DFT results

[HISS] V_O in a-In2O3, realization no. 3 of the 180-atom cell (remark: a learned potential made the glass; not checked against measurements): percolation threshold energy for long-range hopping above the most stable site, charge state +2 = 1.39 eV
[r²SCAN] α-quartz SiO2 [P3221, No. 154], Cu-B pair (Cu_i–B_Si), charge +1, C1 symmetry, local vibrational mode: the highest of 3 (remark: its lab check passed, but had no case like this; may lie within the host's longitudinal optical band): Δω_harm (¹¹B→¹⁰B at defect B) = 25.8 1/cm, harmonic wavenumber shift Δν for ¹⁸O-for-¹⁶O substitution at one oxygen atom 1.39 Å from the defect's boron = -12.1 1/cm
[DFT-LDA] polar Pca2₁ Hf0.75Zr0.25O2 containing Sc on 6.25% of cation sites together with compensating O-site vacancies on 1.56% of O sites, fully relaxed, one Hf23Zr7Sc2O63 special quasirandom structure (SQS), single-domain, x_1 along the long axis and x_3 along P, with P referenced to fluorite (remark: not checked against measurements): C44 = 87 GPa, C55 = 92 GPa, C66 = 128 GPa
[r²SCAN-D4/SMD//B3LYP-D4] HF2⁻-mediated In–N bond scission in the InN model cluster In(OH)2(H2O)-NHIn(OH)2(H2O) in water, 3 additional explicit water molecules, 1 M etchant, pathway in which the metal first binds the incoming group (remark: this method missed its lab check; the metal has fewer neighbors than in many solids, so may react far more easily than its film; the metal may hold too few waters; ωB97M-V's barriers on metals are below measured ones; forms with a further bridge, which can be much lower, were left out): Gibbs energy of activation at 25 °C taken as the largest increase from the reactants or any preceding minimum = 71.1 kJ mol⁻¹, lg(k/s⁻¹) per bond from Eyring theory at 25 °C and c(etchant) = 1 mol/L = 0.3